At the r2SCAN level, the v_O[0] defect (6-fold site) in Na₂NiO₂ (Cmc2₁, No. 36) (30 atoms per supercell, pure elements as reference) shows a formation enthalpy of 4.3 eV. At the rVV10 level, BiSb₂GaTe₆ (Cm, No. 8) shows a cell length a of 7.546 Å, a lattice constant b of 4.357 Å and a c-axis lattice parameter of 20.32 Å. According to LDA, a (101)-cut slab of Fe₂Co₂Pd (~11 Å thick, indexed on the ordered crystal's axes, outermost Co replaced by Mn) has a density of electronic states g(E) within roughly 0.2 eV on either side of the Fermi level of 0.839 states/eV per atom, a degree of spin polarisation around EF of -41.22 % and a largest local spin magnetic moment μ_spin of 3.975 μ_B. According to LDA, Al substituting for Zn (site 5 of 6) in Zn6STe5 (Pm) (1 in 12) has a substitution energy E_sub of 1.0 eV. According to Stillinger-Weber (force field), Cd₂ZnHg₅S₂Te₆ (Cm, No. 8) has a bulk modulus of 48 GPa. At the rev-vdW-DF2 level, hafnium lead carbide MAX phase shows a density of electronic states g(E) within roughly 0.2 eV on either side of the Fermi level of 0.366 states/eV per atom. According to LDA, Ba₂HfTiS₆ (P4mm, No. 99) has an average volume per atom of 22 Å3/atom. At the r2SCAN level, a neutral Ru vacancy (next to 6 Hf and 2 Zr) in Hf3ZrRu4 (Pmmm) (32-atom cell) shows a mean radial displacement of the defect's first coordination shell (positive outward) of -0.050 Å and a largest displacement of a host atom of 0.061 Å. At the SevenNet-0 (machine-learned potential) level, YGa₂ (P6/mmm, No. 191) shows a bulk modulus of 76 GPa. At the PBEsol level, the (1 0 0) facet of BaMgAsF (P4/nmm, No. 129) (8.7 Å slab) shows an ionization energy of 3.8 eV. According to r2SCAN, the (112̄0) facet of Hf₆AlN (R3̄, No. 148) (4.1 Å slab) has an average nearest-neighbor distance of 2.243 Å, a slab thickness between the outermost nuclei of 3.166 Å and a separation of the closest pair of atoms of 2.071 Å. According to HSE06, the Zn_Ga defect in ScAuGa (P6̄2m, No. 189) (dopant: Zn, 16.7%) (remark: doubtful) has a density of electronic states g(E) within roughly 0.4 eV on either side of the Fermi level of 0.266 states/eV per atom. According to r2SCAN, the (1 1 0) facet of W₅Mo₃ (P4/mmm, No. 123) (6.7 Å slab) has a computed VBM–CBM gap of 0.0 eV. At the r2SCAN level, the Hf_Zr defect (site 2 of 2) in ZrMoN₂ (R3̄, No. 148) (substitution level 1/12) shows a cell length a of 5.150 Å, a c-axis lattice parameter of 17.39 Å, an avg. dopant–NN distance (6 neighbors) of 2.229 Å and a lattice volume change on a per-atom basis of -0.168 %. At the r2SCAN level, the Bi_Te defect (site 1 of 5) in Pb₇HgTe₈ (Pmmm, No. 47) (substitution level 1/16) shows a cell length a of 4.568 Å, a lattice constant b of 6.494 Å, a c-axis lattice parameter of 18.31 Å, an avg. dopant–NN distance (6 neighbors) of 3.216 Å and a lattice volume change on a per-atom basis of -0.402 %. At the mBEEF level, the Mn_Hf defect (site 1 of 3) in HfTaC₂ (P3m1, No. 156) (substitution level 1/9) (remark: doubtful: it includes the strain energy of another functional's geometry) shows a substitution energy E_sub of 4.4 eV.